compound, case, method, remark, Bader charge on the attacked C atom [e], atoms-in-molecules charge of the double bond's other C [e], QTAIM charge of the molecule's N atom [e], partial charge (Bader) on the transferred H [e]
a-C:H with 36 at.% H (modeled as C96H54), "reaction C=C + NH3 → C(NH2)-CH of one molecule with one C=C bond, at one 1.35 Å bond picked for a low transition state and for a low product, with the attacked C bonded to 1 H and 2 C, and the double bond's other C to 1 H and 2 C at angles of 118° and 126° to the bond, at the transition state", r2SCAN+rVV10, the glass is a bond-switching model, 0.26, -0.29, -1.16, 0.43